We ran r²SCAN+rVV10 on C30H34O2 (P-1) and found that its first-order pressure coefficient of the electronic gap is -91.0 meV/GPa, its computed derivative of the band gap with respect to ln V is 1.06 eV, its computed rate of change of the minimum vertical gap with the natural logarithm of volume is 0.70 eV and its bulk modulus of elasticity is 11.6 GPa.
When CaMg2Pd2 (I4/mmm) is calculated with DFT (r2SCAN), the E_f is -0.57 eV atom⁻¹.
We ran r²SCAN+rVV10 on Zn2In2Se5 (R3m) and found that its E_f is -0.69 eV atom⁻¹.
We ran DFT (r2SCAN) on Na3AcO3 (Pm-3m) and found that its electron effective mass for density of states calculations is 0.39 m_0, its effective conduction band density of states (300 K) is 6.2e+18 cm⁻³, its energy separation between the two lowest conduction bands is 4.46 eV, its effective mass of holes is 0.75 m_0, its hole density-of-states effective mass is 15 m_0 and its effective valence band density of states (300 K) is 1.5e+21 cm⁻³.